BiSbTe₃ (space group R3m), sheet, 2L; LDA (remark: doubtful); ionisation energy: 5.08 eV
ordered In₀.₅Ga₀.₅Te (space group P6₃mc), sheet, 1 monolayer; PBE+D3(BJ) (remark: doubtful); electron affinity (EA): 3.89 eV
ordered CdS₀.₇₅Se₀.₂₅ (space group P3m1), neutral v_S defect (site 3 of 3), vs. pure elements, 32 atoms/cell; PBEsol; defect formation enthalpy ΔHf: 2.67 eV
ordered Si₀.₅Ge₀.₅ (space group Imm2); PBE; calculated energy gap between occupied and unoccupied states: 0.046 eV
Li₄Mg₂AuGa (space group R3m), (11-20) surface plane, film thickness 11.5 Å; RPBE+D3; calculated energy gap: 0.00 eV
ordered PtS₀.₂₅SeTe₀.₇₅ (space group P3m1); LDA; density of electronic states g(E) within roughly 0.4 eV on either side of the Fermi level: 0.335 states/eV per atom
Bi₃SbTe₆ (space group Cm), sheet, 1 monolayer; PBE+D3(BJ); cleavage energy Ecl: 0.44 J/m2
ordered Hg₀.₄Mg₀.₆S₀.₈Se₀.₂ (space group R3m), (11-20) surface plane, film thickness 4.1 Å; RPBE; ionisation energy: 5.70 eV
ordered NiGe₀.₅Si₀.₅ (space group Pmm2), (110) surface plane, film thickness 4.6 Å; PW91; vacuum work function: 4.79 eV
O3-sodium cobalt oxide (space group R-3m), (11-20) surface plane, film thickness 4.3 Å; PBE; calculated energy gap: 0.00 eV
CdPb3O4 (space group P4mm), sheet, 2 layers; LDA; conduction-band effective mass: 0.45 m₀
beta-trilithium antimonide, (110) surface plane, film thickness 11.5 Å; HSE06@PBE; calculated energy gap: 1.40 eV; vs experiment: bulk Li3Sb (β, Fm-3m): band gap 1.25 eV
Mo₆C₅ (space group C2/m), (110) surface plane, film thickness 4.4 Å; PBEsol; γ_surf: 2.52 J/m2
InGa₂N₃ (space group P6₃mc), C_N defect (next to 4 Ga), C doping level: 16.7%; PBEsol; calculated energy gap between occupied and unoccupied states: 0.000 eV
YGaAl₆N₈ (space group Pm); GLLB-SC; calculated largest energy gap near the Fermi level: 4.670 eV; calculated energy gap between occupied and unoccupied states: 4.670 eV
GaSc₅N₆ (space group P-6m2), neutral v_Sc defect (site 3 of 3), 36-atom simulation cell; HSE06 (remark: doubtful: the moment doesn't fit the electron count, so bands are partly filled on this k-mesh); calculated largest energy gap near the Fermi level: 1.496 eV; calculated energy gap between occupied and unoccupied states: 0.000 eV; total spin magnetic moment of the cell: 2.5 Bohr magnetons; highest spin moment of any atom: 0.455 Bohr magnetons